First-principles data

- dissociation of aqueous [Ni(H$_2$O)$_6$]²⁺ into [Ni(OH)(H$_2$O)$_5$]⁺ and H⁺: ωB97M-V/SMD//B3LYP-D4 with no outer waters and a literature proton hydration energy (remark: this method missed its lab check; the method's mean absolute error on like measurements is 4.1 log units) acid dissociation constant (pKa) at 25 °C 8.0, standard free energy of reaction (ΔG°_r, 25 °C) 45.4 kJ mol⁻¹
- S substituting for Al at the metastable form of the coincidence interface of Al3Sc(111) with N-terminated wurtzite AlN(000-1), substituting on the most open Al site, one solute atom per 1.16 nm², matched at 4:13 surface cells, rotated by 13.9°, AlN strained by 3.2% and 3.2%: r2SCAN (remark: not checked against measurements; an idealized interface, with no sites tried inside the AlN; the clean interface may be only metastable; the solute relaxes over 1 Å off that site) impurity segregation energy with respect to a substitutional lattice site in bulk Al$_3$Sc (negative if bound) -2.02 eV
- gas-phase reaction Li(OEt) → Li(OH) + C2H4: r2SCAN-D4//PBE0-D3(BJ) (remark: not checked against measurements) one-step activation enthalpy at 298 K 235.4 kJ mol⁻¹
- the gas-phase protolysis Cu(iPr-amd) + N2H4 → Cu(NH2NH) + HiPr-amd, HiPr-amd: N,N'-diisopropylacetamidine, iPr-amd: N,N'-diisopropylacetamidinate: ωB97M-V//ωB97X-D3(BJ) transmission coefficient κ (Eckart tunneling, highest TS, 100 °C) 1, transmission coefficient κ (Eckart tunneling, highest TS, 200 °C) 1, transmission coefficient κ (Eckart tunneling, highest TS, 300 °C) 1, transmission coefficient κ (Eckart tunneling, highest TS, 400 °C) 1
- decomposition of adsorbed Co(CO)(NO) to adsorbed Co(NO) and adsorbed CO on Co/Si-terminated CoSi$_2$(110): rev-vdW-DF2 (remark: the surface itself rearranges; the saddle is mainly another motion than the bond's breaking) d$_{TS}$(Co-C), breaking bond 1.80 Å, abs(ν$_{imag}$) at the TS, rigid slab 81 cm-1, net QTAIM charge on the adsorbate in the transition state -1.86 e, ΔZPE‡ (forward) -0.02 eV
- Zr2Cu [C2/m], r2SCAN structure, axes b < c < a: PBEsol + Boltzmann transport with a constant relaxation time (remark: the same calculation in r2SCAN missed its lab check on Hall coefficients for a constant mean free path; the mean Hall coefficient's sign depends on the scattering that is assumed) orientationally averaged weak-field ordinary Hall coefficient at 295 K -0.770 ×10⁻¹⁰ m³/C
- single interstitial Sn atom in a-SiO$_2$, +1 charge state, average over supercells: r2SCAN+rVV10 on r2SCAN geometries (remark: the same calculation in r2SCAN missed its lab check; a learned potential made the glass) migration energy barrier to a distance of 10 Å, referenced to the lowest site 0.80 eV
- SiC [F-43m], shear displacement of 1/2[1-10] across the (111) slip plane, shuffle plane, 2% in-plane biaxial tension: HSE06 on r2SCAN geometries (remark: not checked against measurements) unstable stacking energy, atoms relaxed only perpendicular to the fault plane 4293 mJ/m²
- reactant complex of the gas-phase oxidative addition MoCp(CO)(NO) + HCl → MoHCpCl(CO)(NO), 2S+1 = 1: ωB97M-V//ωB97X-D3(BJ) (ωB97X-V for some structures) (remark: not checked against measurements) ΔH(298 K) relative to separated reactants -70.3 kJ mol⁻¹
- thin melt-quenched Ru film on fcc Rh(100), 28×10¹⁴ atoms/cm² in the layer, 2-sample average, 116 Å² lateral cell: r2SCAN (remark: not checked against measurements; a learned potential made the layer; so thin a layer can crystallize, which makes the result depend on the cell) k∥-conserving fraction of electron reflection 0.79, electron interband reflection coefficient 0.24
- Si-I, molybdenum substitutional, ground-state configuration in each charge state: HSE06 elastic dipole P at charge 0, with P$_{ij}$ = P δ$_{ij}$ (positive for expansion of the host) 3.7 eV
- hydroxylated α-cristobalite SiO$_2$(101) with 4.9 single silanols per nm², reaction O-H* + HfCp(NMe2)3 → O-Hf(C5H5)(NMe2)2* + HNMe2 (first ligand exchange), 1.63 nm² surface cell: r2SCAN+rVV10 zero-point vibrational contribution to the activation energy out of the adsorbed precursor state -0.08 eV, ZPE correction to the apparent activation barrier, measured from the separated reactants -0.06 eV, ΔZPE_ads before reaction 0.01 eV, change in the reaction energy on including ZPE, for separated reactants going to separated products 0.02 eV
- α-GeSe, sodium atom occupying a germanium lattice site, chemical potentials referenced to the elemental phases: rev-vdW-DF2 with HSE06 band edges (remark: not checked against measurements) midgap formation energy -1.23 eV, preferred defect charge q with the electron chemical potential at mid-gap -1 e
- reaction MoF* + H* → Mo* + HF* on Mo/Si-terminated tetragonal MoSi2(110): RPBE//rev-vdW-DF2 (remark: this method puts whole depositions too far uphill) energy change of the surface reaction, each species adsorbed on its own 1.76 eV
- BBr(SH)⁻ + Br dissociation channel of electron attachment to an isolated BBr$_2$(SH) molecule: B2GP-PLYP-D3(BJ)//ωB97X-D3(BJ) (remark: not checked against measurements) E$_{th}$ (thermochemical, 0 K) 3.03 eV
- Mo [Im-3m], free-standing 1.78 nm thick (110) film, 8 atomic layers: r2SCAN relaxed interlayer distance between layers 1 and 2 from the top 2.129 Å, relaxed interlayer distance between layers 2 and 3 from the top 2.244 Å, relaxed interlayer distance between layers 3 and 4 from the top 2.233 Å
- gaseous ClO3F, name: fluorotrioxochlorine: binary-encounter-Bethe (BEB) theory on Hartree-Fock orbitals with an ωB97M-V threshold (remark: not checked against measurements) maximum total electron ionization cross section σ$_{max}$ 6.41 Å², electron energy at the ionization cross section maximum 114 eV
- amorphous In-Ga oxide (In:Ga = 1:1), In atom (bonded to 5 O at 2.07 to 2.27 Å), defect-free, quenched sample 3: LAK on r2SCAN geometries (remark: such values missed their lab check, which had only other elements; a learned potential made the glass) nuclear quadrupole interaction constant C_Q(¹¹⁵In) -150 MHz
- regular Si-Si bond near the SiO$_2$/Si(001) interface, 0.2 Å into the amorphous SiO2 from interface 2, total charge 0, reaction: Si-Si + H2 → Si-H + H-Si: r2SCAN (remark: one path at one site in one model; not checked against measurements) energy of the reaction-path starting point relative to the neutral site and H$_2$ at infinite separation 0.34 eV, final-state energy, E$_{FS}$, with the bare neutral site and H$_2$ in the gas phase as the energy zero 0.62 eV
- HF adsorbed on bare monoclinic HfO2(001), coverage 0.95 per nm², reacted: split into F (on Hf) and H (on O), 1 F-H bond opened: r2SCAN+rVV10 (remark: not checked against measurements; the surface is metastable, as it has a lower form) energy change on reactive adsorption of the gas-phase molecule (negative if exothermic) -3.18 eV
- an intermediate of the gas-phase ligand exchange InF3 + AlCl3 → InClF2 + AlCl2F, singlet, with both the old and the new bonds: r2SCAN-D4//ωB97X-D3(BJ) (remark: not checked against measurements) ΔH(298 K) relative to separated reactants -211.9 kJ mol⁻¹
- zinc-blende GaAs [F-43m], carbon atom occupying an arsenic lattice site, 1E20 defects/cc, defect charge -1, free-carrier scattering off: r2SCAN + T-matrix and Boltzmann transport (remark: this method missed its lab check on dopants that give free carriers) phonon thermal conductivity at 300 K with the defect's mass mismatch but unchanged force constants 36.1 W/mK
- monoclinic ZrO$_2$, magnesium–hydrogen defect pair (Mg$_{\mathrm{Zr}}$–H$_{\mathrm{i}}$), C1-symmetric defect with net charge -1: RPBE at r2SCAN's lattice H-O bond distance at the defect site 0.999 Å, d(H···O) from the defect H to the closest acceptor it faces 1.717 Å
- TiBr$_4$* + H* → TiBr$_3$* + HBr* on the Si-terminated TiSi(210) surface (b < c < a): harmonic transition-state theory on optB88-vdW//rev-vdW-DF2 (remark: the same calculation in rev-vdW-DF2 missed its lab check on barriers; the barrier may be too low, as DFT didn't follow the whole path) log10(k$_f$/s⁻¹) at 200 °C, per site at unit coverages -5.2, log10(k$_f$/s⁻¹) at 300 °C, per site at unit coverages -2.0, log10(k$_f$/s⁻¹) at 400 °C, per site at unit coverages 0.3, common logarithm of the rate constant of the back reaction in s⁻¹ per site, at 300 °C and unit coverages 5.7
- the aqueous cleavage of the Si-Si bond of Si(SiH3)F2-SiH3 (a cluster model of silicon) by HF, no further explicit waters, etchant at 1 mol/L, direct path with no adduct: ωB97M-V/SMD//B3LYP-D4 (remark: this method missed its lab check) gas-phase electronic contribution to the activation free energy at 25 °C 127.5 kJ mol⁻¹, continuum solvation contribution to the Gibbs energy of activation at 25 °C 7.7 kJ mol⁻¹, ΔZPE term of the free-energy barrier ΔG‡ at 25 °C -2.6 kJ mol⁻¹, thermal enthalpy contribution to the Gibbs free energy of activation at 25 °C -2.6 kJ mol⁻¹, entropy correction (-TΔS) to the Gibbs activation energy at 25 °C 34.1 kJ mol⁻¹
- aqueous protolysis reaction [Mo(NH$_3$)(H$_2$O)$_5$]³⁺ ⇄ [Mo(NH$_3$)(OH)(H$_2$O)$_4$]²⁺ + H⁺: LC-ωPBE-D3(BJ)/SMD//B3LYP-D4 with no outer waters and a literature proton hydration energy (remark: the same calculation in ωB97M-V/SMD missed its lab check; the method's mean absolute error on like measurements is 4.1 log units) acid dissociation constant (pKa) at 25 °C 1.3
- FeCl2(10-14), reaction Fe(acac)* + Cl* + Hacac(g) → Fe(acac)2* + HCl(g) at a top Fe atom (originally bonded to 5 Cl), 1.50 nm² cell: rev-vdW-DF2//r2SCAN+rVV10 (remark: not checked against measurements; its electronic state is in doubt) reaction energy ΔE for taking up the ligand 0.07 eV
- Zr in place of one Al atom in the top plane of the Al-terminated θ-CuAl2(001) surface: BEEF-vdW on rescaled rev-vdW-DF2 geometries (remark: the same calculation in rev-vdW-DF2 missed its lab check on pure metals) Zr-for-Al substitution energy vs. solid zirconium and aluminum -0.24 eV, energy of the impurity at this site relative to the same kind of site 4.7 Å deep (negative means more stable here) 0.34 eV
- β-Ga$_2$O$_3$ [C2/m], nitrogen–vacancy defect pair (N$_{\mathrm{O}}$–v$_{\mathrm{O}}$), q = -1, 3-fold and 4-fold coordinated O sites, host O–Ga bond lengths 1.84–1.94 Å and 1.87–2.07 Å, respectively: r2SCAN Bader charge of one Ga atom 2.9 Å from the defect center 1.30 e, Bader charge of one O atom 3.0 Å from the defect center -1.29 e, Bader charge of one O atom 3.1 Å from the defect center -1.32 e, Bader charge of one Ga atom 3.2 Å from the defect center 1.93 e, Bader charge of one O atom 3.3 Å from the defect center -1.31 e, mean Bader charge on 4 O atoms at 3.8 Å from the defect centre -1.30 e
- (10-10) face of AlN whose topmost Al atoms each carry one NH$_2$ and whose topmost N atoms each carry one H, band of the umbrella of CH3 bonded to Si (3 modes per cell) at the reacting site after the step N-H* + SiMe3(NMe2) → N-SiMe3* + HNMe2, cell area 0.9 nm²: r2SCAN+rVV10 (remark: the product may have lower forms) mean harmonic wavenumber weighted by IR intensity 1262 cm-1, harmonic wavenumber ν̃ of the deuterated analogue (D instead of H) 1003 cm-1
- reaction Mo((CH3)3CN)N* → Mo((CH3)3CN)* + N* on Mo/N-terminated β-Mo2N(001): optB88-vdW//rev-vdW-DF2 (remark: the same calculation in rev-vdW-DF2 missed its lab check; the program warned about an electronic state) reaction barrier measured from the adsorbed reactant 1.06 eV
- bare TiN (100) substrate, C atom (bonded to 3 H and C; one of 2 alike) of intact adsorbed AlMe2(OiPr), adsorbed at a surface density of 0.86 × 10¹⁴ per cm²: RPBE ΔSCF on r2SCAN+rVV10 geometries (remark: its lab check passed, but had no case like this; the hole is probably overscreened in this small cell) binding energy E$_b$ of the carbon 1s level with respect to the Fermi energy after calibration to one experimental line 285.94 eV